Q: What does r²SCAN give for S impurity at the Σ5 (310)[001] symmetric tilt grain boundary in face-centered cubic Ir (one solute atom per 0.94 nm²) (remark: this method missed its lab check)?
A: The impurity segregation energy from substitutional solution in bulk iridium, energetically most favourable site (negative if bound) is -2.06 eV.

Q: What does r²SCAN give for Ru at the Ir(111)/TiN(111) coincidence interface with Ti-terminated TiN (substituting on the most compressed Ir site, one solute atom per 1.02 nm², matched at 16:13 surface cells, rotated by 13.9°, TiN strained by 0.8% and 0.8%) (remark: not checked against measurements; an idealized interface, with no sites tried inside the TiN)?
A: The segregation energy from substitutional solution in bulk iridium (negative when the solute is bound) is 0.04 eV.